At the r2SCAN+U level, olivine-type CoPO4 shows an elastic constant (C11) of 187 GPa, an elastic constant (C12) of 0.4 GPa, an elastic constant (C13) of 74.0 GPa, an elastic constant (C22) of 114 GPa, an elastic constant (C23) of 4.8 GPa and an elastic constant (C33) of 151 GPa.

According to r²SCAN, Ca2Au5Zn5 [Pmmm] has a width of hyperbolic range of 0.00 eV and a mean interband ε2 from 800 to 2500 nm of 32.

At the r²SCAN level, Ca2MnPd4Ge3 (calcium manganese palladium germanide) [P-4m2] shows a mean Bader basin volume (Ca) of 13.8 Å³, a mean Bader basin volume (Mn) of 14.2 Å³, a mean Bader basin volume (Pd) of 22.0 Å³ and a mean Bader basin volume (Ge) of 19.2 Å³.

At the r²SCAN level, TiRh2Cu [Pmmn] shows a mean Bader charge (Ti) of 1.54 e, a mean Bader charge (Rh) of -0.78 e and a mean Bader charge (Cu) of 0.02 e.

According to r2SCAN+rVV10, Tl2CaMgBr6 (thallium calcium magnesium bromide) [R-3] has a nearest neighbours (Mg–Br) of 2.65 Å, a nearest neighbours (Ca–Br) of 2.85 Å and a nearest neighbours (Tl–Br) of 3.29 Å.

At the r2SCAN+U+rVV10 level, KCo2PdBr8 (potassium cobalt palladium bromide) [P-1] shows a net moment of 0.42 μB/atom.

At the r2SCAN shifted to the HSE06 gap level, Rb4Ac3PuO8 (rubidium actinium plutonium oxide) [R-3m] shows a refractive index at long wavelengths of 1.86, an electronic permittivity of 3.48, a refractive index at 589 nm of 1.93, a birefringence at long wavelengths of 0.091, a birefringence at 589 nm of 0.123 and an onset of direct absorption at 1 per μm of 2.49 eV.

At the r²SCAN level, YAg7Ga5 [Imm2] shows a resistivity times mean free path along worst axis of 20.2 ×10⁻¹⁶ Ω m².

According to r2SCAN+U+rVV10, Cs2BaMnBr6 [Fm-3m] has a distance to the next valence band of its spin of 0.00 eV.

At the r²SCAN level, Ta4Au2CN [P-3m1] shows a mean interband ε2 from 800 to 2500 nm of 27.

At the r2SCAN+U level, Na2Co(SeO4)2 [P-1] shows a hole mass (along a) of 2.6 m_e and a hole mass (at 4° from [01−1]) of 19 m_e.

At the r2SCAN+rVV10 level, KOsBr6 [R-3m] shows a hole mass (in the ab plane) of 1.0 m_e and a hole mass (along c) of 3.1 m_e.

According to r²SCAN, Gd2US5 (gadolinium uranium sulfide) [Pnma] has an electrons per atom (filled shells, S 3p) of 4.6 and a band centre from the valence band top (filled shells, S 3p) of -3.32 eV.

At the r2SCAN+rVV10 level, Nb2WSeS5 [Cm] shows a mean Bader charge (Nb) of 1.69 e, a mean Bader charge (W) of 1.42 e, a mean Bader charge (Se) of -0.62 e and a mean Bader charge (S) of -0.83 e.

According to r²SCAN, Ca3Cu [P4/mmm] has a mean Bader charge (Ca) of 0.65 e and a mean Bader charge (Cu) of -1.95 e.

At the r²SCAN level, intermetallic Ag3Au4Ga2 [C2/m] shows a plasma frequency of 7.05 eV, a rms Fermi velocity of 11.4 ×10⁵ m/s, a resistivity times mean free path of 11.7 ×10⁻¹⁶ Ω m², a lowest plasma frequency of 6.39 eV, a highest plasma frequency of 7.57 eV and a resistivity times mean free path along best axis of 9.90 ×10⁻¹⁶ Ω m².

According to r2SCAN+rVV10, YCuTe2 (yttrium copper telluride) [P-42_1m] has a volume of 28.1 Å³/atom.

At the r²SCAN level, intermetallic SrPd2Ag2Al [Cmmm] shows a unscreened plasma energy of free electrons of 5.66 eV, a least unscreened plasma energy over polarisations of 4.55 eV, a plasmonic quality −ε1/ε2 at 633 nm of 0.56, a sunlight absorbed by an opaque piece of 33 %, a daylight through a 10 nm film of 36 % and a width of hyperbolic range of 0.00 eV.

At the r²SCAN level, intermetallic CaPd8 [I4/mmm] shows an energy of formation of -0.22 eV/atom.

At the r²SCAN level, Na3Pa2TiSe6 (sodium protactinium titanium selenide) [C2/m] shows a nearest neighbours (Ti–Se) of 2.75 Å, a nearest neighbours (Pa–Se) of 2.82 Å and a nearest neighbours (Na–Se) of 2.93 Å.

According to r²SCAN, Zr2RhIrGe2 (zirconium rhodium iridium germanide) [Pmc2_1] has a mean interband ε2 from 800 to 2500 nm of 22.

According to r²SCAN, intermetallic Mg4Pd3Zn [P4/mmm] has an interband ε2 (3 eV) of 5.2 and an interband ε2 (5 eV) of 3.5.

According to HSE, UI2Br4 [P-1] has a computed band gap of 1.72 eV.

At the r²SCAN level, ZrTiSi (zirconium titanium silicide) [P4/nmm] shows a resistivity times mean free path along worst axis of 27.3 ×10⁻¹⁶ Ω m².